Computed values

chalcopyrite CuInS2 [I-42d], Bi substituting for Cu, 1 in 8
functional: DFT-PBEsol
calculated E_LUMO − E_HOMO: 0.000 eV

ScInSb6Se8Te4, freestanding sheet
functional: DFT (r2SCAN)
calculated band-gap energy: 0.67 eV

NdCoAsO [P4/nmm, no. 129]
functional: DFT-PBEsol
volume per atom: 15.4 Å³ per atom

BPSe4 [I-4]
functional: WC
directional harmonic mean hole mass ⟨1/mh*⟩⁻¹: 0.429 m0

Ti5In4, (110) film, about 7 Å thick, with Sn for the outermost In
functional: PBEsol+DMFT
largest long-lived d-shell local moment in the paramagnetic state: 0.378 μ_B
instantaneous d-shell moment (maximum over sites): 1.726 μ_B
mass enhancement m*/m: 1.296

titanium hafnium niobium oxide (TiHf2NbO8) [P1, no. 1], neutral point defect V_O (site 4 of 4), pure-element reservoirs, 36-atom supercell
functional: hybrid DFT (HSE06)
remark: doubtful: it includes the strain energy of another functional's geometry
formation energy E_f: 6.02 eV

Cs2IrClBr5 [I4mm, no. 107], (100) surface, t_film = 11.0 Å
functional: DFT-PBEsol
magnetization M: 0.11 μ_B/atom

molybdenum aluminum boride (MoAlB4) [Immm, no. 71], point defect S_B, 1 of 16 replaced
functional: DFT (LDA)
average DOS within approximately ±0.4 eV of the Fermi level: 0.272 states/eV per atom

TiPtO4 [I41md], P substituting for O (next to 2 Pt and 1 Ti), 1 in 24
functional: MS0
calculated widest DOS gap near the Fermi level EF: 0.533 eV
calculated E_LUMO − E_HOMO: 0.216 eV

ZnGa2S2TeSe [P1, no. 1]
functional: PET-OMat-S (machine-learned potential)
aggregate shear-wave velocity VS: 2.311 km/s
Debye temperature from elastic constants: 260.8 K

ZrTa2AlC2 [P63/mmc], neutral H interstitial, 48-atom cell
functional: vdW-DF3-opt2
remark: doubtful: the average over energy may be far from the value at the Fermi level itself, and can even change the other way
average DOS within approximately ±0.4 eV of the Fermi level: 0.282 states/eV per atom

RbGaSbH [P3m1, no. 156], point defect Te_Sb, 1 of 9 replaced
functional: DFT (r2SCAN)
remark: doubtful
energy of substitution: 0.10 eV

BaPt2AsSb [P21/m, no. 11], (010) surface, t_film = 9.3 Å
functional: DFT-PBEsol
remark: doubtful: the cells may differ in a second way, such as a distortion that only some of them made, so their differences needn't come from the stated change
average DOS within approximately ±0.2 eV of the Fermi level: 0.465 states/eV per atom

Fe4Pt4Pd2MnNi5 [P2/m, no. 10]
functional: DFT (r2SCAN)
E_form: -0.23 eV/atom

YAlO3 perovskite, point defect Ca_Y, 1 of 8 replaced
functional: DFT (r2SCAN)
remark: doubtful: the moment doesn't fit the electron count, so bands are partly filled on this k-mesh
total spin moment per cell: 0.862 μ_B
maximum site-projected spin moment: 0.085 μ_B

intermetallic MgRuGa, (110) slab, thickness t ≈ 14 Å
functional: DFT-PBEsol
calculated band-gap energy: 0.00 eV

SnSb2Te4 [R-3m, no. 166], point defect Mo_Sb, 1 of 8 replaced
functional: DFT (r2SCAN)
calculated widest DOS gap near the Fermi level EF: 0.345 eV
calculated E_LUMO − E_HOMO: 0.345 eV

intermetallic Ni4CuAl3 [P4/mmm, no. 123], (110) surface, t_film = 4.1 Å
functional: hybrid DFT (HSE06)
work function φ: 4.57 eV

Chevrel-phase Mo3S4, point defect Cr_Mo, 1 of 12 replaced
functional: PET-OMat-S (machine-learned potential)
energy of substitution: 0.22 eV

lithium lanthanum iron oxide (LiLa2FeO6) [R-3, no. 148], vanadium on the Fe site, 1 of 4 replaced
functional: DFT-PBEsol
remark: not the ground state
energy of substitution: -4.01 eV

intermetallic La3Rh2 [R-3, no. 148]
functional: hybrid DFT (HSE06)
average DOS within approximately ±0.4 eV of the Fermi level: 0.646 states/eV per atom

intermetallic TaRu2 [I41/amd, no. 141]
functional: WC
average DOS within approximately ±0.4 eV of the Fermi level: 0.938 states/eV per atom

calcium rhodium arsenide (Ca2Rh2As) [P-1, no. 2], point defect Bi_As, 1 of 6 replaced
functional: r2SCAN+D3(BJ)
remark: doubtful: it includes the strain energy of another functional's geometry
energy of substitution: 1.18 eV

GaSF, point defect Ge_Ga in a sheet, 1 of 12 replaced
functional: BLYP
electron affinity χ: 5.61 eV